First-principles data

With hybrid DFT (HSE06), we obtain for an Al–H defect pair (Al_Zr–H_i) in hafnium zirconium oxide (HfZrO4) (space group Pc, no. 7) (polar orthorhombic phase, Hf and Zr in alternate (001) planes, charge +1, spin 1/2, about C1 symmetry, nucleus: O with 1 Zr at 2.04 Å, 1 Hf at 2.11 Å and 1 O at 2.28 Å, with the most spin) (remark: a lower, rearranged state exists) a PAW-sphere p spin population of the atom of 0.523 electrons.